Nb4B [Pmc21] was studied in r2SCAN, where its heat of formation equals -0.33 eV per atom. TiTaO4 [P-1] was studied in r²SCAN+U (remark: the magnetic order is undecided), where its net magnetic moment μ equals 0.17 μB per atom. Ni4B3 [C2/c] was studied in r2SCAN, where its net magnetic moment μ equals 0.00 μB per atom. VPdSi [Pnma] was studied in PBEsol, where its compression modulus equals 185 GPa. RbTlGe2Te3 [P213] was studied in r²SCAN+rVV10, where its V/N equals 34.7 A^3/atom. Within r²SCAN+rVV10 with independent particles and HSE06's gap, at long wavelengths, trigonal MgAl<sub>2</sub>Se<sub>4</sub> (magnesium aluminum selenide) [P-3m1] (gap: HSE06, wavelength: 589, thickness: 500) is found to have a long-wavelength refractive index (IPA) of 2.35 and a Δn(ω→0) in the IPA of 0.082. Within r²SCAN+U, by a search for non-collinear orders, Fe3GaRh2O9 [R-3c] is found to have a net magnetisation with non-collinear spins allowed of 0.00 μB per formula unit. Within r2SCAN, the (10-1) facet of monoclinic Zr<sub>4</sub>V<sub>3</sub>CrAs<sub>4</sub> (zirconium vanadium chromium arsenide) [P2<sub>1</sub>/m] is found to have a surface energy σ of 1.85 J/m2. spinel Sc<sub>2</sub>ZnS<sub>4</sub> was studied in r2SCAN, where its net magnetic moment μ equals 0.00 μB per atom. Within HSE06, tetragonal ThMn<sub>2</sub>La<sub>2</sub>P<sub>2</sub>O<sub>4</sub> [I4/mmm] is found to have a site magnetic moment (max.) of 4.06 μB and a spontaneous magnetization of 0.00 T. The (112) surface of Sc3Zr2Co4Pd6Al5 [I-4m2] was studied in r2SCAN, where its surface energy σ equals 1.99 J/m2. tetragonal intermetallic Ti<sub>2</sub>MoFe<sub>4</sub>Sn [P4/mmm] (double counting: fixed, bands: pbesol, kelvin: 600) was studied in PBEsol+DMFT at 600 K with a fixed double counting, paramagnetic, where its DMFT gap in the paramagnetic phase equals 0.0 eV, its DMFT mass enhancement equals 2.03, its γ<sub>DMFT</sub> per f.u. equals 49.6 mJ/(mol K²), its maximum single-axis long-lived local moment of the paramagnetic phase from DMFT equals 0.71 μB and its max. local √⟨m_z²⟩ (DMFT) equals 1.86 μB. tetragonal intermetallic YAg<sub>3</sub> [P4/mmm] (no spin) was studied in r2SCAN, where its volumetric mass density equals 8.37 g/cc, its cohesive energy of the solid equals 3.36 eV per atom and its D(E<sub>F</sub>) equals 0.362 per eV per atom. monoclinic NiTa<sub>2</sub>O<sub>4</sub>Se<sub>2</sub> [Pm] was studied in r²SCAN+rVV10, where its heat of formation equals -2.07 eV per atom. monoclinic AgVO<sub>5</sub>N [P2<sub>1</sub>/m] was studied in HSE06+D3, where its V/N equals 12.8 A^3/atom. The (112) facet of orthorhombic CuMn<sub>2</sub>S<sub>3</sub> (copper manganese sulfide) [Ibam] was studied in r2SCAN, where its surface energy σ equals 0.59 J/m2. Within r²SCAN+rVV10, wurtzite-kesterite ZnAg<sub>2</sub>SiS<sub>4</sub> is found to have a V/N of 20.5 A^3/atom. BaSrYTaO6 [P42/n] was studied in DD-RSH-CAM with spin-orbit coupling, where its calculated energy band gap equals 6.48 eV. triclinic MnV<sub>3</sub>O<sub>6</sub> (manganese vanadium oxide) [P1] was studied in r²SCAN+U, where its site magnetic moment (max.) equals 4.07 μB, its spontaneous magnetization equals 0.00 T and its min(E<sub>non</sub>-FM) − E<sub>FM</sub> equals -15 meV per magnetic atom. monoclinic Fe<sub>2</sub>TiO<sub>5</sub> (iron titanium oxide) [C2/m] was studied in r²SCAN+U, where its modulus of elasticity in shear equals 50 GPa and its Young's modulus equals 132 GPa. triclinic Mn<sub>6</sub>Co<sub>5</sub>LiSi<sub>12</sub>N<sub>24</sub> [P1] was studied in r2SCAN, where its compression modulus equals 196 GPa. orthorhombic intermetallic ReMn [Pmc2<sub>1</sub>] was studied in r2SCAN, where its V/N equals 14.2 A^3/atom. Within PBEsol, the (111) surface of CuAl [P213] is found to have a surface energy σ of 1.32 J/m2. Within r2SCAN, SnGe5Si [P-1] is found to have a volumetric mass density of 5.05 g/cc and a decomposition energy (negative if stable) of 30 meV/atom.